Compound, Case, Theory, Remark, Deepest penetration of the helium projectile beneath the uppermost slab atom (negative if it stays above that atom) [Å], Closest approach d_min of the incident particle to any W atom [Å], Maximum E_recoil over all W atoms of the slab [eV]
bare (100) face of W, "one impact of a neutral 25 eV He atom, incident along the normal, on a line that passes 1.29 Å from W at the top and 1.64 Å from W at the top, slab at 0 K", r2SCAN molecular dynamics, "one trajectory, not a mean", 2.57, 1.10, 1.08